Compound  Space group  Case  Method  Remark  Result
Li3TaTe4  I-42m, No. 121  -  r²SCAN  -  formation energy -0.75 eV per atom
Cu7Ge2  P-62m, No. 189  -  r²SCAN  -  shear modulus 42 GPa; Young's modulus 114 GPa
ilmenite potassium metaantimonate  -  temperature: 300  Boltzmann equation in PET-MAD, on a structure that the potential relaxed and DFT didn't  -  share of the lattice thermal conductivity that is tunnelling between modes at 300 K by the Boltzmann equation in a learned potential 3.57 %; share of the heat-carrying phonons' scattering that is by four-phonon collisions at 300 K by the Boltzmann equation in a learned potential 4.1 %; free path beyond which half of the heat is carried at 300 K by the Boltzmann equation in a learned potential 33.6 nm; lattice thermal conductivity along a at 300 K by the Boltzmann equation in a learned potential 7.54 W/(m K); lattice thermal conductivity along b at 300 K by the Boltzmann equation in a learned potential 7.54 W/(m K); lattice thermal conductivity along c at 300 K by the Boltzmann equation in a learned potential 3.16 W/(m K)
Mn4FeCoAs4  I222  -  r²SCAN  -  theoretical band gap 0.00 eV
BiP  Pnma  -  HSE06+D3  -  magnetic moment 0.00 μB per atom
Mg3Be12Al2N12  P-31m, No. 162  -  HSE  -  magnetic moment 0.00 μB per atom
ScNb3O6  R-3c, No. 167  -  r²SCANh  without LO-TO splitting  highest zone-center phonon 725 cm⁻¹
Sr2GeMoO6  P4/mmm, No. 123  -  r²SCAN+rVV10  -  magnetic moment 0.00 μB per atom
EuPdIn2  Cmcm, No. 63  -  r²SCAN  -  magnetic moment 1.77 μB per atom
CsMgH3  P6_3/mmc, No. 194  -  r²SCANh  -  formation energy -0.34 eV per atom
AuGe2  Pbca, No. 61  -  r²SCAN, quasi-harmonic to first order  -  thermal expansion along c at 300 K by r2SCAN 8.9 10⁻⁶/K
NdRhSn  P-62m  -  r²SCAN  4f moments left out  magnetic moment 0.00 μB per atom
CaPr3Te4  Pm-3m, No. 221  -  r²SCAN+rVV10, from the optical spectrum  -  plasma energy of the free electrons 4.93 eV
VMoTe2Cl6O3F7  Pm, No. 6  -  r²SCAN+rVV10  -  formation energy -1.89 eV per atom
(111) Au3Hg surface  Pm-3m, No. 221  -  r²SCAN  -  surface energy 0.67 J/m²
half-Heusler titanium cobalt antimonide  -  -  r²SCAN  -  lattice thermal conductivity in its best direction at 300 K by the Boltzmann equation in r2SCAN 24.97 W/(m K)